Computed values

## FeNiZn2 (space group P4/mmm), (110) surface, 5.5 Å film
r2SCAN+rVV10 results
work function: 4.5 eV

## NbIrB3 (space group Cmcm, orthorhombic), (001) face, d_slab = 9.5 Å
mBEEF results
work function: 5.2 eV